Simulation summary

crystal & space group & case & method & remark & result \\
\hline
the reaction TaF3* → TaF2* + F* on Al-terminated Al3Ta(110) & - & - & r2SCAN+rVV10//rev-vdW-DF2 & the same calculation in rev-vdW-DF2 missed its lab check & activation barrier from the adsorbed reactant 0.46 eV; energy of the transition state relative to the gas-phase reactant -3.19 eV \\
clean TiN(100) & - & hexamethyldisilazane adsorbed, 1.16 nm² surface unit cell & optB88-vdW//r2SCAN+rVV10 & not checked against measurements & molecular adsorption energy (negative if bound) -0.99 eV \\
amorphous InGaZnO$_4$ & - & O atom (neighbours Ga at 1.88 Å (which has 5 O), Zn at 2.10 Å (5 O), In at 2.14 Å (5 O), In at 2.35 Å (5 O); 2.62 Å from the defect) at an O vacancy (charge 0; the missing O was bonded to 3 In and 1 Zn; nearest metals Zn at 1.6 Å, In at 2.0 Å, In at 2.3 Å, In at 2.5 Å and Zn at 3.0 Å), smeared by 1 eV, energy axis anchored to the peak position measured for ZnO & r2SCAN with a full core hole & not checked against measurements; a learned potential made the glass & peak cross-section of the O K-edge absorption (1st of 3 peaks) 1.38 Mb; peak cross-section of the O K-edge absorption (2nd of 3 peaks) 0.49 Mb; peak cross-section of the O K-edge absorption (3rd of 3 peaks) 0.47 Mb \\
a-InGaZnO (In:Ga:Zn = 4:2:3) & - & In atom (with a share of the trapped electrons; neighbours O at 2.12, 2.23 and 2.30 Å; nearest metal In at 2.99 Å; 3.58 Å from the defect) at an O vacancy holding one H (charge -1; as H on metal; the missing O was bonded to 1 In, 1 Ga and 2 Zn; nearest metals Ga at 1.7 Å, Zn at 2.1 Å, In at 2.5 Å, Zn at 2.9 Å and Zn at 3.5 Å) & LAK on r2SCAN geometries & such values missed their lab check, which had only other elements; a learned potential made the glass; it may ionize in a larger cell; metals trap two of the electrons, and in HSE06 such forms are almost never as stable as charge +1 & quadrupole coupling C_Q of ¹¹⁵In 301 MHz; field-gradient asymmetry η 0.13 \\
first intermediate in the aqueous cleavage of the Si-N bond of Si(OH)2F-NHSiH3 (a cluster model of silicon nitride) by F⁻ & - & 3 further explicit waters, etchant at 1 mol/L, associative path; at this point: adduct & B3LYP-D4/C-PCM & - & Si-N distance (bond to the leaving group) 1.729 Å \\
near-interfacial H_i defect in a heterostructure of HfO$_2$/SiO$_2$ on Si$_{0.5}$Ge$_{0.5}$(001) epitaxially strained to Si & - & 0.3 Å into the Si0.5Ge0.5 from interface 1, the upper (001) face of Si0.5Ge0.5 against SiO2, bonded to 1 Ge + 1 Si at charge +1, bonded to 1 Si at charge -1 & HSE06 hybrid DFT & one site in one model; this method missed its lab check & isotropic Ge-73 hyperfine coupling of the atom with the most spin (charge state 0) -87.3 MHz \\
the gas-phase reaction PH2(tBu) → PH3 + Me2C=CH2 & - & - & transition-state theory on r2SCAN-D4//PBE0-D3(BJ) & not checked against measurements & log10 of the high-pressure rate constant in s⁻¹ (200 °C) -13.1; log10 of the high-pressure rate constant in s⁻¹ (300 °C) -8.3; log10 of the high-pressure rate constant in s⁻¹ (400 °C) -5.0 \\
amorphous Al$_2$O$_3$ with a surface OH density of 7.2 nm⁻² & - & N atom (in C8H25MoN4; bonded to 2 C and Mo; accepting an H bond from O) of reacted Mo(NMe2)4 (turned into C8H25MoN4 (with H from the slab, on O)), θ = 0.90 nm⁻² & r2SCAN+rVV10 & one small patch, and a learned potential made the glass; the surface is metastable, as it has a lower form; other products may be lower & bond length N-C 1.46 Å; bond length N-Mo 1.99 Å; hydrogen-bond length from H to its acceptor (accepted from O) 2.09 Å; height above the adsorbate-free surface's top heavy atom 1.0 Å \\
hexagonal molybdenum monophosphide & P$\bar{6}$m2 & free-standing (11$\bar{2}$0) nanofilm (thickness 0.49 nm), 3-atomic-layer film with current flowing along [0001] at 300 K & PBEsol on rescaled r2SCAN geometries & not checked against measurements & ballistic conductance per width (Fermi level shifted by -0.2 eV) 2.51 G₀/nm; ballistic conductance per width (Fermi level shifted by -0.1 eV) 1.61 G₀/nm; ballistic conductance per width (Fermi level shifted by +0.1 eV) 2.48 G₀/nm; ballistic conductance per width (Fermi level shifted by +0.2 eV) 2.64 G₀/nm \\
[VOF$_2$(H$_2$O)$_3$] species in an aqueous medium & - & distorted O$_h$, 2S+1 = 2 & ωB97M-V/SMD//B3LYP-D4 with no outer waters & - & HOMO energy -9.583 eV; LUMO energy (may be a diffuse state) 0.583 eV; continuum solvation energy -153.9 kJ/mol; dipole moment 10.21 D \\
CH$_3$ on F/Mo(110) at an F precoverage of 10.7 atoms/nm² & - & 1.12 nm² surface supercell & rev-vdW-DF2 & the layer has a lower arrangement that the search missed & net Bader charge on the adsorbate -0.35 e; work function change on adsorption -0.21 eV; highest harmonic wavenumber of the adsorbate 2926 cm-1 \\
monoanion [Ge(HO$_2$)$_2$(OH)$_3$]⁻ in water solution & - & trigonal bipyramidal, singlet, ligand bound by 2 O, protonated at O ×2; ligand, in any protonation state: peroxide & ωB97M-V/SMD//B3LYP-D4 with no outer waters & - & lowest Wiberg bond order from Ge to the ligand's O 0.52; highest Wiberg bond order from Ge to the ligand's O 0.53; lowest Wiberg bond order from Ge to hydroxide 0.69; highest Wiberg bond order from Ge to hydroxide 0.70 \\
polar orthorhombic (Pca21) Hf0.5Zr0.5O2 with La on 12.5% of the cation sites and compensating vacancies on 3.12% of the O sites & - & (001) film at +2% biaxial strain, one quasi-random Hf14Zr14La4O62 cell, single domain, axis 1 the long one and 3 along the polarization as counted from fluorite & DFT (PBEsol) & not checked against measurements; the polar phase is strongly distorted & elastic constant C44 65 GPa; elastic constant C55 35 GPa; elastic constant C66 57 GPa \\
C & Fd-3m & Ag on C's site, in its lowest form at each charge & HSE06 hybrid DFT & - & isotropic principal value of the elastic dipole (positive if it expands the crystal) (charge 0) 40.1 eV \\
OH* dissociation to H* and O* on the Ir(211) surface & - & - & harmonic transition-state theory on RPBE//rev-vdW-DF2 & - & log10 of the forward rate constant in s⁻¹ (200 °C) 3.2; log10 of the forward rate constant in s⁻¹ (300 °C) 4.9; log10 of the forward rate constant in s⁻¹ (400 °C) 6.1; log10 of the backward rate constant in s⁻¹ (300 °C, per site at unit coverages) 1.7 \\
cleavage of the AlO–H bond in gas-phase Al(O)H & - & - & B2GP-PLYP-D3(BJ)//ωB97X-D3(BJ) & not checked against measurements & bond dissociation energy at 0 K 3.21 eV \\